Simulation summary

According to GGA-PBEsol, CrB-type YbSi (space group Cmcm) (remark: doubtful: the average over energy may be far from the value at the Fermi level itself, and can even change the other way) has a density of states within about 0.4 eV of the Fermi level of 6.067 states/eV per atom.
According to GGA-PBE, WSiGe (space group Pmmn) has a density of states within about 0.4 eV of the Fermi level of 0.205 states/eV per atom.
At the vdW-DF-C09 level, Sb substituting for Pb in PbCdTe2 (space group R-3m) (1 in 7) shows a density of states within about 0.4 eV of the Fermi level of 0.159 states/eV per atom.
At the GFN1-xTB (tight binding) level, Ge3CSi12 (space group Pm) shows a density of states within about 0.4 eV of the Fermi level of 0.100 states/eV per atom and an energy of mixing from GeSi3 and CSi3 in the R3m structure of 9.450 meV/atom.
According to GGA-PBE, WMoCuAl5 (space group P4/mmm) has a density of states within about 0.4 eV of the Fermi level of 0.186 states/eV per atom.
According to r²SCAN, a sheet of SnSeTe has a density of states within about 0.4 eV of the Fermi level of 0.225 states/eV per atom.
According to GGA-PBE, a Ti atom occupying a Zr lattice site (Ti_Zr) (next to 6 Hf and 6 Zr) in Hf2Zr3Pb (space group P-6m2) (16.7% Ti) has a density of states within about 0.4 eV of the Fermi level of 0.939 states/eV per atom.
According to GGA-PBEsol, a Cu atom occupying a Li lattice site (Cu_Li) in LiSr4Mg (space group I422) (1 in 4) has a density of states within about 0.4 eV of the Fermi level of 1.091 states/eV per atom.
According to GGA-PBE, a Sb atom occupying a Si lattice site (Sb_Si) (next to 4 Hf, 2 Si and 3 Ti) in HfTiSi2 (space group P21/m) (1 in 16) (remark: doubtful: the average over energy may be far from the value at the Fermi level itself, and can even change the other way) has a density of states within about 0.4 eV of the Fermi level of 0.386 states/eV per atom.
According to PBE+D3(BJ), a Cl atom occupying a S lattice site (Cl_S) (site 2 of 3) in NbWS3Te (space group P3m1) (1 in 12) (remark: doubtful) has a density of states within about 0.4 eV of the Fermi level of 0.398 states/eV per atom.
At the r²SCAN level, WNbS2Se2 (space group P-6m2) (remark: doubtful) shows a density of states within about 0.4 eV of the Fermi level of 0.363 states/eV per atom.
At the r²SCAN level, a Ta atom occupying a Mo lattice site (Ta_Mo) (site 3 of 5) in WMo7N8 (space group Pmm2) (1 in 14) shows a density of states within about 0.4 eV of the Fermi level of 0.358 states/eV per atom.
According to rSCAN, a Sn atom occupying a Ga lattice site (Sn_Ga) in InGaBi2 (space group P-4m2) (25% Sn) has a density of states within about 0.4 eV of the Fermi level of 0.279 states/eV per atom.
According to r²SCAN, Sb substituting for Si (site 1 of 2) in Pt6TiSi2 (space group P3) (1 in 6) has a density of states within about 0.4 eV of the Fermi level of 0.276 states/eV per atom.
According to GFN1-xTB (tight binding), a Sc atom occupying a Nb lattice site (Sc_Nb) in NbWS4 (space group P-6m2) (25% Sc) (remark: doubtful: the average over energy may be far from the value at the Fermi level itself, and can even change the other way) has a density of states within about 0.4 eV of the Fermi level of 0.415 states/eV per atom.
At the DFT-LDA level, SrPbNb2O6 (space group Fm-3m) shows a density of states within about 0.4 eV of the Fermi level of 0.300 states/eV per atom, a shear modulus (Hill average) of 67.83 GPa, a Young's modulus (Hill average) of 183.8 GPa, a Poisson's ratio (Hill average) of 0.355, a longitudinal speed of sound in a polycrystal of 6.355 km/s and a transverse speed of sound in a polycrystal of 3.013 km/s.
At the GGA-PBE level, a Ta atom occupying a Re lattice site (Ta_Re) in cubic rhenium trioxide (space group Pm-3m) (12.5% Ta) shows a density of states within about 0.4 eV of the Fermi level of 0.237 states/eV per atom.
According to GGA-PBEsol, Co2GaAl2 (space group P3m1) has a density of states within about 0.4 eV of the Fermi level of 0.726 states/eV per atom.
According to LAK, anti-NiAs-type niobium nitride has a density of states within about 0.4 eV of the Fermi level of 0.169 states/eV per atom.
According to r²SCAN, GeAs (space group P4/mmm) has a density of states within about 0.4 eV of the Fermi level of 0.385 states/eV per atom.
At the DFT-LDA level, Fe2Co3 (space group I4/mmm) shows a density of states within about 0.4 eV of the Fermi level of 0.834 states/eV per atom, a spin polarisation near the Fermi level of -63.75 % and a largest spin moment on one atom of 2.822 μB.
At the DFT-LDA level, a N atom occupying a C lattice site (N_C) (next to 1 Si) in GeSi2C2Sn (space group P3m1) (25% N) (remark: doubtful) shows a density of states within about 0.4 eV of the Fermi level of 0.143 states/eV per atom.
According to GGA-PBEsol, a Pd atom occupying a Pt lattice site (Pd_Pt) (next to 4 Ge, 4 Pt and 2 Si) in Pt3NiSiGe3 (space group Pm) (8.33% Pd) has a density of states within about 0.4 eV of the Fermi level of 0.310 states/eV per atom.
At the GGA-PBE level, a neutral native N interstitial (N_i) in TiNb2CN2 (space group I4mm) (30-atom cell) shows a density of states within about 0.4 eV of the Fermi level of 0.396 states/eV per atom.